First-principles data

Crystal, Symmetry, Method, Result
microcline (KAlSi3O8), -, DFT (r2SCAN), r2SCAN Boltzmann-transport lattice thermal conductivity κl along the best-conducting direction at 300 K 2.60 W m-1 K-1
Sr2SnS4, Pnma, DFT (r2SCAN), r2SCAN Boltzmann-transport lattice thermal conductivity κl along the best-conducting direction at 300 K 2.93 W m-1 K-1
pseudowollastonite-type strontium germanate, C2/c, DFT (r2SCAN), r2SCAN Boltzmann-transport lattice thermal conductivity κl along the best-conducting direction at 300 K 2.80 W m-1 K-1
cadmium orthogermanate, P4322, DFT (r2SCAN), r2SCAN Boltzmann-transport lattice thermal conductivity κl along the best-conducting direction at 300 K 6.39 W m-1 K-1
Cd4SeS3, Pmn21, DFT (r2SCAN), r2SCAN Boltzmann-transport lattice thermal conductivity κl along the best-conducting direction at 300 K 8.89 W m-1 K-1
hafnium germanate, I41/a, DFT (r2SCAN), r2SCAN Boltzmann-transport lattice thermal conductivity κl along the best-conducting direction at 300 K 13.83 W m-1 K-1; fraction of bulk lattice thermal conductivity retained at a grain size of 50 nm at 300 K (r2SCAN) 50.2 %
cassiterite (stannic oxide), -, DFT (r2SCAN), r2SCAN Boltzmann-transport lattice thermal conductivity κl along the best-conducting direction at 300 K 59.83 W m-1 K-1
TaNbO4, C2/m, DFT (r2SCAN), r2SCAN Boltzmann-transport lattice thermal conductivity κl along the best-conducting direction at 300 K 14.79 W m-1 K-1
Hf3ZrO8, P1, DFT (r2SCAN), r2SCAN Boltzmann-transport lattice thermal conductivity κl along the best-conducting direction at 300 K 10.13 W m-1 K-1
zinc-blende MgSe, F-43m, r2SCAN+rVV10, r2SCAN Boltzmann-transport lattice thermal conductivity κl along the best-conducting direction at 300 K 25.40 W m-1 K-1; κL enhancement of the isotopically pure crystal over natural abundance at 300 K in r2SCAN with van der Waals interactions 10.0 %
RhTe6I3, R-3c, r2SCAN+rVV10, r2SCAN Boltzmann-transport lattice thermal conductivity κl along the best-conducting direction at 300 K 1.79 W m-1 K-1
PtSiSb, Pbca, r2SCAN+rVV10, r2SCAN Boltzmann-transport lattice thermal conductivity κl along the best-conducting direction at 300 K 21.21 W m-1 K-1
CuGa3As2Te2, P-4m2, r2SCAN+rVV10, r2SCAN Boltzmann-transport lattice thermal conductivity κl along the best-conducting direction at 300 K 15.68 W m-1 K-1
YV3O9, P21/m, DFT (r2SCAN), r2SCAN Boltzmann-transport lattice thermal conductivity κl along the best-conducting direction at 300 K 2.62 W m-1 K-1
monoclinic hafnium molybdate, C2/c, r2SCAN+rVV10, r2SCAN Boltzmann-transport lattice thermal conductivity κl along the best-conducting direction at 300 K 3.14 W m-1 K-1
Al2CS, I-42d, r2SCAN+rVV10, r2SCAN Boltzmann-transport lattice thermal conductivity κl along the best-conducting direction at 300 K 70.84 W m-1 K-1